First-principles data

SrNiGeN [P4/nmm] / DFT (r2SCAN) / calculated band gap: 0.00 eV
orthorhombic Sc4CSe2S [Cmmm] / SG4 / energy of formation: -1.46 eV/atom
orthorhombic HfPt3Pd4 intermetallic [Immm], (100) facet, 9.8 Å thick / r²SCAN+SOC / work function: 4.92 eV
tetragonal Al2InNP2 [I-4m2], C-for-N substitution, on 1 of 5 sublattice sites / r²SCAN+D3(BJ)-ATM / net spin moment of the cell: 1 μB / largest spin moment on one atom: 0.530 μB
hexagonal NiZr2AsP [P6_3/mmc] / DFT (r2SCAN) / calculated band gap: 0.00 eV
tetragonal Gd2AgZn intermetallic [P4/mmm], (110) facet, 7.6 Å thick / HISS (remark: doubtful: it includes the strain energy of another functional's geometry) / surface energy: 1.05 J/m2
orthorhombic Pt2Sr2SbAs3 [Amm2] / DFT (r2SCAN) / density: 8.065 g/cm³ / mean distance to the nearest neighbour: 2.738 Å / lattice constant a: 4.701 Å / lattice constant b: 4.602 Å / lattice constant c: 17.36 Å / mean distance from As to its 3 nearest neighbours: 2.588 Å
tetragonal CsNaHgTe2 (cesium sodium mercury telluride) [I-4m2], (100) facet, 11.9 Å thick / SCAN / ionization energy: 4.31 eV
hexagonal Sr2Mg6Zn3 intermetallic [P-62m], (10-10) facet, 7.4 Å thick / WC / density of states within about 0.2 eV of the Fermi level: 0.748 states/eV per atom
rhombohedral RbErO2 (rubidium erbium oxide) [R-3m], (11-20) facet, 3.4 Å thick / DFT (r2SCAN) (remark: doubtful: the cell isn't fully relaxed) / largest spin moment on one atom: 2.925 μB
tetragonal Sc5Al3 intermetallic [P4/mmm], (110) facet, 4.4 Å thick / hybrid DFT (HSE06) / work function: 3.43 eV
tetragonal MgPd14In intermetallic [P4/mmm], neutral In-on-Pd antisite (site 1 of 5), 32-atom host supercell / DFT (r2SCAN) / density of states within about 0.4 eV of the Fermi level: 1.004 states/eV per atom